AM05 run on monoclinic CuNi(001) surface [C2/m], 4.2 Å thick (remark: doubtful: it includes the strain energy of another functional's geometry) finished: E_surf = 2.5 J/m^2
GGA-PBEsol run on B1 zinc oxide(110) surface, 9.0 Å thick finished: E_surf = 1.6 J/m^2
GGA-PBEsol run on orthorhombic NbTiGe2(100) surface [Cmmm], 7.2 Å thick finished: E_surf = 2.0 J/m^2
GGA-PBEsol run on tetragonal Zn2CdS2Se(100) surface [I-4m2], 9.9 Å thick finished: E_surf = 0.5 J/m^2
GGA-PBEsol run on MnP-type palladium monosilicide(001) surface [Pnma], 12.2 Å thick finished: E_surf = 1.8 J/m^2
MS2 run on CdHgSeTe [R3m], (11-20) surface, 6.7 Å film (remark: doubtful: it includes the strain energy of another functional's geometry) finished: E_surf = 0.2 J/m^2
r²SCAN run on rhombohedral ordered Cd0.5Zn0.5Se(11-20) surface [R3m], 6.2 Å thick finished: E_surf = 0.4 J/m^2
SCAN run on rhombohedral aluminum carbide(11-20) surface [R-3m], 8.3 Å thick (remark: doubtful: it includes the strain energy of another functional's geometry) finished: E_surf = 2.0 J/m^2